Simulation summary

Calculations on an O atom (bonded to 1 In, 1 Ga and 2 Zn; 3.43 Å from the defect) at interstitial H (charge -1; as a hydroxyl; nearest metals Ga at 2.5 Å, Zn at 2.5 Å, In at 2.6 Å, In at 2.6 Å and Zn at 3.3 Å) in amorphous InGaZnO4 generated with a cooling rate of 3 K/ps with r2SCAN (remark: not checked against measurements; a learned potential made the glass; it may ionize in a larger cell; metals trap two of the electrons, and in HSE06 such forms are almost never as stable as charge +1; without the cell's charged background, about 0.2 eV higher per unit of positive charge; with the core hole its sign may differ) yield an initial-state O 1s binding energy relative to the average for oxygen in the defect-free film of 0.38 eV and an O 1s binding energy shift in the initial-state approximation, relative to the same atom without the defect of 0.04 eV.